Simulation summary

Mg$_3$Rh$_3$In$_2$ (Pmmm) | r2SCAN | wavelength of the dip in reflectivity 400 nm | dip reflectivity R$_{dip}$ 38 %
CaCuBN (P4/nmm) | r2SCAN | heat of formation -0.78 eV atom⁻¹
C14H15NO7 (P21) | r²SCAN+rVV10 shifted to the HSE06 gap | direct absorption edge (α = 1 μm⁻¹) 3.67 eV | calculated offset of the absorption onset above the band gap 0.00 eV | direct absorption edge (α = 10 μm⁻¹) 3.67 eV | α$_{direct}$ at λ = 589 nm 0.00 per μm | photovoltaic efficiency limit of a 0.5 μm film from direct optical transitions 0.6 %
Ca$_6$MnN$_5$ (P6$_3$/mcm) | r2SCAN | avg. Bader charge (Ca) 1.42 e | avg. Bader charge (Mn) 0.78 e | avg. Bader charge (N) -1.86 e